Formula & Space group & Case & Functional & Remark & Result \\
\hline
pristine Ru(0001) & - & reaction SiH3(NiPr2) → SiH2(NiPr2)* + H* (SiH3(NiPr2) = (diisopropylamino)silane) at a full inhibitor layer of butanethiol (bound by BuSH → C4H9S* + ½ H2; 5.7 per nm²), lateral cell area: 1.57 nm² & r2SCAN+rVV10 & not checked against measurements; from a constrained structure, not a true saddle & energy of the transition state with respect to the separated reactants 4.46 eV; E$_a$ from the adsorbed state 4.87 eV \\
low-density a-InGaZnO$_4$ (ρ = 5.53 g/cm³) & - & O atom (bonded to 3 In and 1 Zn; 3.14 Å from the defect) at an O vacancy holding two H (charge +2; as one H on metal and a hydroxyl; the missing O was bonded to 1 In and 2 Ga; nearest metals Ga at 1.7 Å, In at 2.2 Å, Ga at 2.5 Å, Zn at 3.0 Å and Ga at 3.5 Å) & HSE06 on r2SCAN geometries & such values missed their lab check; a learned potential made the glass & ¹⁷O quadrupole coupling constant (C_Q) 1.80 MHz \\
monoclinic HfO2 & P21/c & Ti on Hf's site next to a vacancy of O, charge -1, spin 1/2, on the O site with 3 Hf at a mean 2.08 Å, about C1 symmetry, nucleus: O with 2 Hf at 2.02 to 2.09 Å and 1 Ti at 2.04 Å, 2.04 Å from the atom with the most spin & DD-PBE0 on HSE06 geometries & - & isotropic part of the ¹⁷O hyperfine tensor 6.12 MHz; uniaxial hyperfine constant b of the oxygen-17 nucleus (A∥ = a + 2b) -1.48 MHz; ∫(ρ↑ − ρ↓) dV over the atom's Voronoi cell 0.013 electrons \\
F at the Σ17 (530)[001] symmetric tilt grain boundary in bcc Mo & - & one solute atom per 0.87 nm² & RPBE & the same calculation in r2SCAN missed its lab check & solute binding energy at the most stable site relative to a substitutional site in bulk Mo, negative if bound -2.07 eV \\
amorphous multicomponent oxide with In, Ga and Zn cations in a mole ratio of 10:1:1 & - & O atom (bonded to 3 In and 1 Ga at 1.99 to 2.58 Å), defect-free quenched configuration #3 & HSE06 on r2SCAN geometries & such values missed their lab check; a learned potential made the glass & ¹⁷O quadrupole coupling constant (C_Q) 2.57 MHz \\
α-cristobalite SiO2(101) with 4.9 Si-CH3 per nm² & - & band of the antisymmetric deformation of CH3 bonded to Si (16 modes per cell), lateral cell size 1.6 nm² & DFT-PBEsol & not checked against measurements; rough, from few k-points & per-cell infrared absorption intensity summed over x and y in the surface plane 76 km/mol \\
bare TiN(100) & - & N atom (in C2H6N; bonded to 2 C, and to Ti of the surface) of the adsorbed product of the step HfCp(NMe2)3 → Hf(C5H5)(NMe2)2* + NMe2*, coverage 0.86 per nm² & PBEsol ΔSCF on r2SCAN+rVV10 geometries & not checked against measurements; the program warned about the relaxation's electronic state; the product may have lower forms; the hole is probably overscreened in this small cell & N 1s binding energy shift with respect to N bound to 2 C and one Hf in gaseous CpHf(NMe2)3 after addition of the adsorbate-free surface's work function -2.22 eV \\
Ru(EtCp)2 adsorbed on hydroxylated bixbyite Y2O3(111), with 3.1 bridging OH per nm² & - & non-dissociative adsorption, θ = 0.52 nm⁻² & r2SCAN+rVV10 & - & total Bader charge summed over the adsorbate atoms, net of nuclear charge -0.06 e; adsorption-induced vacuum level shift -0.16 eV \\
AlH$_2$F(ads) → AlHF(ads) + H(ads) on the Rh(111) surface & - & - & harmonic transition-state theory on r2SCAN+rVV10//rev-vdW-DF2 & the same calculation in rev-vdW-DF2 missed its lab check on barriers; the slab's lower magnetic state isn't used & log10 of the reactive sticking coefficient at 300 °C 0.0 \\
gas-phase ion-pair formation e⁻ + GeMe3Cl → GeMe3⁺ + Cl⁻ + e⁻ & - & - & ωB97M-V//ωB97X-D3(BJ) & not checked against measurements & E$_{th}$ (thermochemical, 0 K) 7.15 eV \\
Si & Fd-3m & Al on Si's site at the intrinsic stacking fault on (111), charge 0, with its carrier, as in a heavily doped crystal & HSE06 on r2SCAN geometries (VASP) & not checked against measurements; the cell has little or no gap & E$_{seg}$ at the site nearest the fault plane, negative for binding -0.144 eV \\
N adatom on the bare β-Ga$_2$O$_3$(010) surface & - & adsorbate surface density 0.73 × 10¹⁸ m⁻² & HSE06-D3//r2SCAN+rVV10 & not checked against measurements; the surface is metastable, as it has a lower form; a bond of the surface opens & adsorption energy, defined as E(adsorbate/surface) − E(surface) − E(free adsorbate) -2.37 eV; adsorption energy per half N$_2$ molecule consumed, free N$_2$ as reference 2.54 eV \\